Within HSE06 hybrid DFT, a neutral Ti vacancy (site 5 of 5) in Nb<sub>2</sub>Ti<sub>5</sub>C<sub>6</sub>N (P1, triclinic) (28-atom supercell, referenced to the pure elements) (remark: doubtful: it includes the strain energy of another functional's geometry) is found to have a defect formation enthalpy ΔH<sub>f</sub> of 7.42 eV.
A neutral Li vacancy (6-fold site) in Bi<sub>2</sub>SrLi<sub>4</sub> (R-3m, rhombohedral) (49-atom supercell, referenced to the pure elements) was studied in TM (remark: doubtful: it includes the strain energy of another functional's geometry), where its defect formation enthalpy ΔH<sub>f</sub> equals 1.29 eV.
Within r2SCAN meta-GGA, a neutral N vacancy (5-fold site) in TaCa<sub>5</sub>N<sub>4</sub>F<sub>2</sub> (Amm2, orthorhombic) (36-atom supercell, referenced to the pure elements) (remark: doubtful: a missing or small moment may come from starting with too little spin, or none) is found to have a defect formation enthalpy ΔH<sub>f</sub> of 3.48 eV.
A neutral In interstitial in Ga<sub>3</sub>InTe<sub>3</sub>S (P3m1, trigonal) (32-atom supercell, referenced to the pure elements) was studied in rVV10 (remark: doubtful), where its defect formation enthalpy ΔH<sub>f</sub> equals 0.87 eV.
Within TM, a neutral Ba vacancy (14-fold site) in Mg<sub>4</sub>SrBa<sub>3</sub> (P4/mmm, tetragonal) (32-atom supercell, referenced to the pure elements) (remark: doubtful: it includes the strain energy of another functional's geometry) is found to have a defect formation enthalpy ΔH<sub>f</sub> of 1.95 eV.
A neutral S-on-Sn antisite defect in a sheet of Sn<sub>2</sub>NbS<sub>6</sub> (27-atom supercell, referenced to the pure elements) was studied in HSE06 hybrid DFT (remark: doubtful: it includes the strain energy of another functional's geometry), where its defect formation enthalpy ΔH<sub>f</sub> equals 2.74 eV.
A neutral Hg vacancy in BiHgBaNa (F-43m, cubic) (32-atom supercell, referenced to the pure elements) was studied in optB88-vdW (remark: doubtful: it includes the strain energy of another functional's geometry), where its defect formation enthalpy ΔH<sub>f</sub> equals 0.73 eV.
Within DFT (PBEsol), a neutral As interstitial in Sr2PdNi3As4 (P-4m2) (30-atom cell, from the pure elements) is found to have a defect formation enthalpy ΔH<sub>f</sub> of 1.91 eV.
A neutral In-on-Ga antisite defect (site 1 of 2) in Ga<sub>4</sub>Cu<sub>3</sub>InO<sub>8</sub> (Pmm2, orthorhombic) (32-atom supercell, referenced to the pure elements) was studied in r2SCAN meta-GGA, where its defect formation enthalpy ΔH<sub>f</sub> equals 1.46 eV.
A neutral Nb-on-Ta antisite (site 1 of 3) in Ta6Nb5 (C2/m) (33-atom cell, Ta-rich) was studied in PET-OMAD-S (machine-learned potential), where its defect formation enthalpy ΔH<sub>f</sub> equals -0.01 eV.
A neutral Al-on-Cu antisite (site 2 of 3) in TaNbCu2Al2 (Amm2) (36-atom cell, from the pure elements) was studied in DFT (PBEsol), where its defect formation enthalpy ΔH<sub>f</sub> equals 0.07 eV.
Within HSE06 hybrid DFT, a neutral Ge vacancy (site 1 of 3) in Cr<sub>6</sub>ZrGe<sub>6</sub> (P6/mmm, hexagonal) (39-atom supercell, referenced to the pure elements) (remark: doubtful: it includes the strain energy of another functional's geometry) is found to have a defect formation enthalpy ΔH<sub>f</sub> of 2.80 eV.